Computed values

a single Cu adatom on 1 ML pseudomorphic Ta/W(110) was studied in DFT-PBEsol (remark: the same calculation in r2SCAN+rVV10 missed its lab check on metal adatoms; the added element's arrangement is assumed), where its energy of adsorption from the free atom (negative for stable adsorption) equals -3.939 eV.

Within r2SCAN+rVV10, a single Mo adatom on 1 ML pseudomorphic Rh/Ru(0001) (remark: this method missed its lab check on metal adatoms; the added element's arrangement is assumed) is found to have an energy of adsorption from the free atom (negative for stable adsorption) of -4.320 eV.

one Ni adatom on H/Si(100)-(2×1) with H–Si–Si–H dimers was studied in r2SCAN+rVV10 (remark: this method missed its lab check on metal adatoms; the adatom is metastable, as it's lower once it enters or rearranges the surface; it lies within the top layers, so is no ordinary adatom), where its energy of adsorption from the free atom (negative for stable adsorption) equals -4.134 eV.

Within RPBE, one adsorbed F atom on an Ag(111) substrate (remark: not checked against measurements) is found to have an energy of adsorption from the free atom (negative for stable adsorption) of -3.369 eV.

a single W adatom on Mo(110) with Al in a quarter of its top layer was studied in DFT-PBEsol (remark: the same calculation in r2SCAN+rVV10 missed its lab check on metal adatoms; the added element's arrangement is assumed), where its energy of adsorption from the free atom (negative for stable adsorption) equals -7.112 eV.

Within r2SCAN+rVV10, one adsorbed F atom on an Ni(111) substrate (remark: not checked against measurements) is found to have an energy of adsorption from the free atom (negative for stable adsorption) of -4.346 eV.

Within DFT-PBEsol, a single Ir adatom on Ir(111) under 3% of biaxial tension (remark: the same calculation in r2SCAN+rVV10 missed its lab check on metal adatoms) is found to have an energy of adsorption from the free atom (negative for stable adsorption) of -6.780 eV.

a single Nb adatom on bare θ-TaN(0001), ending in Ta was studied in RPBE (remark: the same calculation in r2SCAN+rVV10 missed its lab check on metal adatoms), where its energy of adsorption from the free atom (negative for stable adsorption) equals -5.602 eV.

Within RPBE, a single Co atom adsorbed on a two-monolayer pseudomorphic Co film on Cu(111) (remark: the same calculation in r2SCAN+rVV10 missed its lab check on metal adatoms; the added element's arrangement is assumed) is found to have an energy of adsorption from the free atom (negative for stable adsorption) of -3.425 eV.

Within RPBE, one Rh ad-atom on Rh(111) covered by 1.0 ML of pseudomorphic Cu (remark: the same calculation in r2SCAN+rVV10 missed its lab check on metal adatoms; the added element's arrangement is assumed) is found to have an energy of adsorption from the free atom (negative for stable adsorption) of -3.197 eV.

an isolated O adatom on clean β-Si₃N₄(0001) was studied in rev-vdW-DF2 (remark: not checked against measurements; the surface is metastable, as it has a lower form), where its energy of adsorption from the free atom (negative for stable adsorption) equals -4.153 eV.

Ni/1T-HfS₂ monolayer (single adatom) was studied in HSE06+D3(BJ)//r2SCAN+rVV10 (remark: the same calculation in r2SCAN+rVV10 missed its lab check on metal adatoms), where its energy of adsorption from the free atom (negative for stable adsorption) equals -3.345 eV.

Within RPBE, a single adatom of Ru on Co(0001) with one quarter of its top-layer sites taken by Ta (remark: the same calculation in r2SCAN+rVV10 missed its lab check on metal adatoms; the added element's arrangement is assumed) is found to have an energy of adsorption from the free atom (negative for stable adsorption) of -4.904 eV.

Within rev-vdW-DF2, a single F adatom on bare β-Mo2N(001) (remark: not checked against measurements) is found to have an energy of adsorption from the free atom (negative for stable adsorption) of -5.235 eV.

Si_1 on monolayer MoS₂ was studied in HSE06+D3(BJ)//r2SCAN+rVV10 (remark: not checked against measurements; functionals disagree on its spin), where its energy of adsorption from the free atom (negative for stable adsorption) equals -1.662 eV.

a single Cu adatom on Ta(110) was studied in DFT-PBEsol (remark: the same calculation in r2SCAN+rVV10 missed its lab check on metal adatoms), where its energy of adsorption from the free atom (negative for stable adsorption) equals -4.018 eV.